ordered Ta<sub>0.4</sub>Nb<sub>0.6</sub>N [P-6m2] / PBE (remark: without LO-TO splitting) / highest Γ-point phonon frequency 599 1/cm
Pb<sub>2</sub>AlNbO<sub>6</sub> [Pmm2], +0.75% biaxial strain in the (001) plane / HSE06@PBE / calculated lowest direct bandgap 2.582 eV
MgGeSi [R3m] / PET-OMAD-S (machine-learned potential) / bulk modulus B<sub>0</sub> 60 GPa
V<sub>2</sub>MnCo [P4/mmm] / SevenNet-l3i5 (machine-learned potential) / volume per atom 12.0 Å³ per atom
CdHgBr2I2 [P-4m2] / GLLB-SC / calculated lowest direct bandgap 2.232 eV
BiAlO3 [R3m], +3% biaxial strain in the (0001) plane, other dimensions held / r2SCAN (remark: doubtful) / d<sub>max</sub> from O to its first coordination shell 2.033 Å
Ga<sub>5</sub>AlN<sub>6</sub> [P3m1], -1% uniaxial strain along [11-20] / PBE / calculated electronic band gap 2.26 eV
AlSb<sub>2</sub>PTe<sub>5</sub> [P3m1] / r2SCAN+rVV10 / N(E) within ~0.4 eV of E<sub>F</sub> 0.349 states/eV per atom
Sn<sub>2</sub>GeSiO<sub>8</sub> [Cmm2] / rigid-ion Morse (force field) / bulk modulus B<sub>0</sub> 248 GPa
BaGa2B2 [I4/mmm] / PBE / volume per atom 17.5 Å³ per atom
MoSe<sub>2</sub>, two-dimensional crystal, -1.5% biaxial strain in its plane / PBEsol / calculated electronic band gap 1.52 eV
K2PbClF6 [Fm-3m] / r2SCAN / volume per atom 21.3 Å³ per atom